Simulation summary

## As4SSc6Se (space group C2, No. 5)
HSE06 hybrid DFT results
remark: doubtful: it includes the strain energy of another functional's geometry
formation energy: -1.75 eV/atom

## Ti4FeNi (space group P4/mmm)
OFR2 results
remark: doubtful: it includes the strain energy of another functional's geometry
formation energy: -0.26 eV/atom

## TiNbSi (space group P-62m)
HSE06 hybrid DFT results
remark: doubtful: it includes the strain energy of another functional's geometry
formation energy: -0.78 eV/atom

## TiTa2Ru4Al (space group R-3m)
HSE06 hybrid DFT results
remark: doubtful: it includes the strain energy of another functional's geometry
formation energy: -0.88 eV/atom

## Al2Ni3Zn (space group P4/mmm, No. 123)
MACE-MPA-0 (machine-learned potential) results
formation energy: -0.53 eV/atom

## AlNV3 (space group Cmcm, No. 63)
HSE06 hybrid DFT results
formation energy: -0.72 eV/atom

## ullmannite-type BiIrTe
r2SCAN meta-GGA results
formation energy: -0.30 eV/atom

## CaAgAs (space group P-62m)
DFT (PBEsol) results
formation energy: -0.81 eV/atom

## Al5CuRu4 (space group P4/m, No. 83)
SevenNet-0 (machine-learned potential) results
formation energy: -0.67 eV/atom

## iridium(VI) oxide (IrO3) (space group R-3c, No. 167)
MACE-MPA-0 (machine-learned potential) results
formation energy: -0.69 eV/atom

## YInSnBr6 (space group P312)
r2SCAN meta-GGA results
formation energy: -1.52 eV/atom

## ordered Hg0.25Zn0.75Te (space group Pmm2, No. 25)
HSE06 hybrid DFT results
formation energy: -0.52 eV/atom